Calculated properties

formula	space group	case	theory	remark	result
SiC	P6$_3$mc	molybdenum replacing silicon at the carbon-core 90° Shockley partial basal dislocation, 4H polytype, Burgers vector 1/3⟨1-100⟩, line along ⟨11-20⟩, glide plane (0001), core structure: glide set, with the single-period reconstruction, one defect per 12.3 Å of line	dielectric-dependent r2SCAN hybrid on r2SCAN geometries	the same calculation in r2SCAN missed its lab check in Si; the clean core has a lower form, which was corrected for	binding energy to the dislocation (positive if they attract, charge 0) 1.89 eV
GaAs	F-43m	Ge on As's site at the As core of the 90° Shockley partial, Burgers vector 1/6⟨112⟩, line along ⟨110⟩, glide plane (111), core structure: glide set, with the double-period reconstruction, one defect per 16.0 Å of line	dielectric-dependent r2SCAN hybrid on r2SCAN geometries	the same calculation in r2SCAN missed its lab check in Si; includes the potential of a charged line, which depends on the cell	binding energy to the dislocation (positive if they attract, charge -1) 0.94 eV
InP	F-43m	interstitial H at the core of the 30° Shockley partial dislocation with P core atoms, Burgers vector 1/6⟨112⟩, line along ⟨110⟩, glide plane (111), core structure: glide set, with its core atoms paired along the line, one defect per 16.7 Å of line	dielectric-dependent r2SCAN hybrid on r2SCAN geometries	the same calculation in r2SCAN missed its lab check in Si; includes the potential of a charged line, which depends on the cell	binding energy to the dislocation (positive if they attract, Fermi level at mid-gap, charge -1 at the core and +1 in the bulk) 0.88 eV